Simulation summary

At the DFT (PBEsol) level, a (10-10)-oriented surface of Pb5 S4 Se2 Sn1 (P-3m1) (3.6 Å slab) shows a CBM depth below vacuum of 3.9 eV. At the r²SCAN+SOC level, a (111)-oriented surface of AuCu3-type YPd3 (11.7 Å slab) shows a work function Φ of 4.1 eV.